First-principles data

TiC [Fm-3m], cleavage on the (211) plane, cut through a single atomic layer, its atoms shared between the two halves, giving one C-terminated and one Ti-terminated face / PBEsol on rescaled r2SCAN geometries (remark: not checked against measurements; may depend on the slab's thickness; the clean faces are a reconstruction, which may need heat to form) / work of cleavage into two relaxed (1×1) surfaces: 6.81 J/m^2
AlFe [Pm-3m], cleavage on the (111) plane, stepped cut, 4.02 × 6.96 Å cell / r2SCAN+rVV10 on r2SCAN geometries (remark: not checked against measurements) / relaxed cleavage energy (sum over both faces, most stable structure found in r2SCAN): 6.11 J/m^2
Rh [Fm-3m], cleavage through a sheet of Zr on Rh sites in the (111) plane, 4.0 Zr per nm² or 1 per 4 primitive cells of the plane, neutral cell, cut between atomic planes 2.19 Å apart / PBEsol on rescaled r2SCAN geometries (remark: not checked against measurements; may be of another magnetic state) / Griffith work of fracture after relaxation (both fracture surfaces together): 4.76 J/m^2
Ir [Fm-3m], cleavage through a sheet of Re on Ir sites in the (111) plane, Γ_Re = 3.91 nm⁻² (1 per 4 primitive 2D cells), cell charge q = 0, cleaved between atomic planes spaced by 2.22 Å / PBEsol on rescaled r2SCAN geometries (remark: not checked against measurements) / Griffith work of fracture after relaxation (both fracture surfaces together): 5.57 J/m^2
Si2N2O [Cmc21], cleavage on the (100) plane, sinoite structure, axes c < b < a, a cut that shares one atomic plane's atoms between the two sides, with O outermost on both sides, reconstructed in a cell of 7.33 × 7.33 Å at 97° / r²SCAN (remark: not checked against measurements; may depend on the slab's thickness; the clean faces are a reconstruction, which may need heat to form; the slab may have begun to change phase, so it may depend on the thickness) / relaxed cleavage energy (sum over both faces, most stable structure found in r2SCAN): 4.29 J/m^2
Bi2O2Se [I4/mmm], cleavage on the (001) plane, anti-ThCr2Si2-type structure, a cut that shares one atomic plane's atoms between the two sides, with O outermost on both sides / PBEsol on rescaled r2SCAN geometries (remark: not checked against measurements; the clean faces are a reconstruction, which may need heat to form; may depend on the slab's thickness) / work of cleavage into two relaxed (1×1) surfaces: 2.45 J/m^2
Ru [P63/mmc], cleavage through a sheet of Y on Ru sites in the (0001) plane, Γ_Y = 3.95 nm⁻² (1 per 4 primitive 2D cells), cell charge q = 0, cleaved between atomic planes spaced by 2.13 Å / r²SCAN (remark: not checked against measurements) / Griffith work of fracture after relaxation (both fracture surfaces together): 3.99 J/m^2
Mo [Im-3m], cleavage through a sheet of Pd on Mo sites in the (100) plane, Γ_Pd = 2.52 nm⁻² (1 per 4 primitive 2D cells), cell charge q = 0, cleaved between atomic planes spaced by 1.58 Å / RPBE on rescaled r2SCAN geometries (remark: not checked against measurements; may be of another magnetic state) / Griffith work of fracture after relaxation (both fracture surfaces together): 5.03 J/m^2
ZrC [Fm-3m], cleavage on the (210) plane, cleaved between atomic layers 1.05 Å apart, each surface terminated by both Zr and C / r2SCAN+rVV10 on r2SCAN geometries (remark: not checked against measurements) / work of cleavage into two relaxed (1×1) surfaces: 5.65 J/m^2 / unrelaxed work of separation (both surfaces combined): 6.63 J/m^2 / ideal cleavage strength (rigid separation, estimated at the opening where the r2SCAN stress peaks): 38.5 GPa
ZrO2 [P42/nmc], cleavage on the (001) plane, tetragonal structure, oxygen-terminated on both sides of a cut between layers 0.56 Å apart, with a 3.60 × 7.20 Å reconstruction cell / r2SCAN+rVV10 on r2SCAN geometries (remark: not checked against measurements) / relaxed cleavage energy (sum over both faces, most stable structure found in r2SCAN): 3.26 J/m^2
HfB2 [P6/mmm], cleavage on the (10-10) plane, AlB2-type structure, stepped cut in a 4.69 Å × 4.69 Å surface cell, in-plane angle 96° / PBEsol on rescaled r2SCAN geometries (remark: not checked against measurements; may be of another magnetic state) / relaxed cleavage energy (sum over both faces, most stable structure found in r2SCAN): 8.10 J/m^2
Nb [Im-3m], cleavage on the (111) plane, cleaved between atomic layers spaced 0.95 Å apart / PBEsol on rescaled r2SCAN geometries (remark: not checked against measurements; may be of another magnetic state) / work of cleavage into two relaxed (1×1) surfaces: 5.28 J/m^2 / unrelaxed work of separation (both surfaces combined): 5.97 J/m^2 / ideal cleavage strength (rigid separation, estimated at the opening where the r2SCAN stress peaks): 31.1 GPa
Co [P63/mmc], cleavage through a sheet of Hf on Co sites in the (0001) plane, Γ_Hf = 4.78 nm⁻² (1 per 4 primitive 2D cells), cell charge q = 0, cleaved between atomic planes spaced by 1.98 Å / RPBE on rescaled PBEsol geometries (remark: not checked against measurements) / Griffith work of fracture after relaxation (both fracture surfaces together): 3.32 J/m^2
Cu [Fm-3m], cleavage through a sheet of Al on Cu sites in the (111) plane, Γ_Al = 9.04 nm⁻² (1 per 2 primitive 2D cells), cell charge q = 0, cleaved between atomic planes spaced by 2.06 Å / r2SCAN+rVV10 on r2SCAN geometries (remark: not checked against measurements) / Griffith work of fracture after relaxation (both fracture surfaces together): 3.26 J/m^2
CaO [Fm-3m], cleavage on the (110) plane, cleaved between atomic layers 1.69 Å apart, each surface terminated by both Ca and O / r²SCAN (remark: not checked against measurements) / work of cleavage into two relaxed (1×1) surfaces: 3.40 J/m^2 / unrelaxed work of separation (both surfaces combined): 3.75 J/m^2 / ideal cleavage strength (rigid separation): 22.3 GPa / opening δ at σ_max: 0.6 Å / unrelaxed work of separation per bond broken: 0.95 eV
Si [P63/mmc], cleavage on the (0001) plane, hexagonal diamond, interplanar spacing at the cut 2.37 Å / r²SCAN (remark: not checked against measurements; may depend on the slab's thickness) / work of cleavage into two relaxed (1×1) surfaces: 3.21 J/m^2
TiSi [Pnma], cleavage on the (110) plane, FeB structure type (axes b < c < a), 0.47 Å gap between the cut planes, Ti termination on both surfaces / RPBE on rescaled r2SCAN geometries (remark: not checked against measurements) / work of cleavage into two relaxed (1×1) surfaces: 3.30 J/m^2 / unrelaxed work of separation (both surfaces combined): 3.72 J/m^2 / ideal cleavage strength (rigid separation, estimated at the opening where the r2SCAN stress peaks): 27.3 GPa
ZrSi2 [Cmcm], cleavage on the (010) plane, C49 type, setting with c < a < b, stepped cleavage surface, 3.67 Å × 7.37 Å in-plane cell / r²SCAN (remark: not checked against measurements) / relaxed cleavage energy (sum over both faces, most stable structure found in r2SCAN): 3.12 J/m^2
SnO2 [P42/mnm], cleavage on the (110) plane, rutile structure, cleaved between atomic layers 0.75 Å apart, both surfaces O-terminated / r²SCAN (remark: not checked against measurements) / work of cleavage into two relaxed (1×1) surfaces: 2.69 J/m^2 / unrelaxed work of separation (both surfaces combined): 3.46 J/m^2 / ideal cleavage strength (rigid separation): 27.4 GPa / opening δ at σ_max: 0.45 Å / unrelaxed work of separation per bond broken: 2.33 eV
LiF [Fm-3m], cleavage on the (211) plane, cleaved between atomic layers 0.81 Å apart, each surface terminated by both Li and F / r²SCAN (remark: not checked against measurements; the clean faces are a reconstruction, which may need heat to form) / work of cleavage into two relaxed (1×1) surfaces: 2.09 J/m^2
GaNi [Pm-3m], cleavage on the (111) plane, stepped cut, 4.07 × 7.05 Å cell / PBEsol on rescaled r2SCAN geometries (remark: not checked against measurements) / relaxed cleavage energy (sum over both faces, most stable structure found in r2SCAN): 3.09 J/m^2
Ti2AlC [P63/mmc], cleavage on the (0001) plane, MAX-phase structure, cut between atomic planes 2.28 Å apart, with Ti outermost on one side and Al on the other / r2SCAN+rVV10 on r2SCAN geometries (remark: not checked against measurements; r2SCAN probably overstates the clean faces' magnetism) / work of cleavage into two relaxed (1×1) surfaces: 4.28 J/m^2 / unrelaxed work of separation (both surfaces combined): 4.31 J/m^2 / ideal cleavage strength (rigid separation, estimated at the opening where the r2SCAN stress peaks): 27.5 GPa
BeSe [F-43m], cleavage on the (100) plane, complementary Se- and Be-terminated surfaces, initial interplanar distance 1.29 Å at the cleavage plane / r2SCAN+rVV10 on r2SCAN geometries (remark: not checked against measurements; may depend on the slab's thickness) / work of cleavage into two relaxed (1×1) surfaces: 5.32 J/m^2 / unrelaxed work of separation (both surfaces combined): 5.40 J/m^2
AuSn [P63/mmc], cleavage on the (0001) plane, NiAs-type structure, cut between atomic planes 1.40 Å apart, with Sn outermost on one side and Au on the other / r2SCAN+rVV10 on r2SCAN geometries (remark: not checked against measurements; the clean faces are a reconstruction, which may need heat to form) / work of cleavage into two relaxed (1×1) surfaces: 1.642 J/m^2